Calculated properties

formula	symmetry	case	functional	remark	¹⁷O A_iso [MHz]	¹⁷O dipolar hyperfine coupling T (A∥ = a_iso + 2T) [MHz]
o-hafnia	Pca21	substitutional Si impurity at the Hf site complexed with an interstitial H atom (Si_Hf–H_i), charge 0, spin 1/2, about C1 symmetry, nucleus: O with 3 Hf at 2.06 to 2.13 Å, 2.78 Å from the atom with the most spin	r²SCAN on HSE06 geometries	this charge is never the stable one; the electron may be partly the host's own; in a test radical the isotropic part was over 25% off the all-electron value	-21.0	-3.90